- Ga2CS (R3m), (11-20) surface, 10.5 Å film: PET-OMAD-S (machine-learned potential) surface energy 1.02 J/m²
- Al3 Cu1 Ni1 Pt1 (R3m, #160), germanium replacing nickel (Ge_{Ni}), 1-in-4 replacement: DFT (PBEsol) density of states within about 0.4 eV of the Fermi level 0.440 states/eV per atom
- O4 Ti1 V1 (Pmn21, #31): DFT-LDA lattice constant a 2.853 Å, lattice constant b 9.094 Å, lattice constant c 4.525 Å
- (100) Cu1 O2 Sn1 surface (P4/nmm, #129), film thickness 7.6 Å: DFT (PBEsol) calculated band gap 0.00 eV
- AlGa2As3 (Cmc21), (010) surface, 6.9 Å film: HSE06@PBE calculated band gap 2.07 eV
- (11-20) Co2 Hf1 Sb2 Ti1 surface (R3m, #160), film thickness 6.3 Å: HSE06 hybrid DFT electron affinity 3.78 eV
- As2Se3 (P21/c), sheet, 1 layer: HSE06 hybrid DFT electron affinity 3.53 eV
- (010) chromium(III) tantalate surface (Cmmm, #65), film thickness 9.8 Å: DFT (PBE) (remark: doubtful: it includes the strain energy of another functional's geometry) surface energy 0.63 J/m²